Computed values

formula & space group & theory & mass density [g/cm3] & E$_{hull}$ (compound itself excluded from the hull) [meV/atom] & crystal binding energy relative to isolated atoms [eV/atom] \\
\hline
YAl(BO$_3$)$_2$ & No. 148 & r2SCAN & 3.98 & 17 & 6.88 \\